Calculated properties

* NiBa2Si2 [Cmcm]: DFT-r2SCAN E_form -0.5 eV/atom
* Gd3OsC4 [Immm]: DFT-r2SCAN E_form -0.3 eV/atom
* Y2BiAs [R-3m]: DFT-r2SCAN E_form -1.4 eV/atom
* LiReO4 [P6422]: DFT-PBE E_form -1.9 eV/atom; vs measured: LiReO4 (phase not stated): formation enthalpy = -1060.4 kJ/mol, or -1.8317 eV/atom (298.15 K)
* FeF6 [R-3]: r²SCAN+U E_form -1.4 eV/atom
* GaZnRh4Co2 [R-3m]: DFT-PBE E_form -0.2 eV/atom
* CoAgF5 [C2/c]: r²SCAN+rVV10 E_form -1.8 eV/atom
* IrCuBa2O6 [I4/m]: DFT-r2SCAN E_form -1.8 eV/atom
* MnNiNaF6 [P1]: r²SCAN+U E_form -2.7 eV/atom
* V2O5 [Fdd2]: DFT-r2SCAN E_form -2.4 eV/atom; vs measured: V2O5 (Pmmn): formation enthalpy = -373 kcal/mol, or -2.31 eV/atom (298 K)
* AlCoTh [C2/m]: DFT-r2SCAN E_form -0.4 eV/atom
* PtV2 [Pnma], NSP calculation: DFT-PBE E_form -0.3 eV/atom
* TlCe [Cmcm]: DFT-r2SCAN E_form -0.4 eV/atom
* ZrSc2YN4 [I4/mmm]: DFT-r2SCAN E_form -2.0 eV/atom
* YAu2Si2 [I4/mmm]: DFT-r2SCAN E_form -0.6 eV/atom
* Bi2Tl3Cs3 [Cmcm]: DFT-PBE E_form -0.3 eV/atom